non-crystalline InGaZnO<sub>4</sub>, Ga atom (bonded to 4 O; 3.30 Å from the defect) at an O vacancy (charge 0; the missing O was bonded to 3 In and 1 Ga; nearest metals In at 1.8 Å, In at 2.0 Å, In at 2.2 Å, Ga at 2.4 Å and Ga at 3.3 Å)
functional: r2SCAN meta-GGA
remark: such values missed their lab check; a learned potential made the glass
⁷¹Ga C_Q: 20.2 MHz
η<sub>Q</sub>: 0.42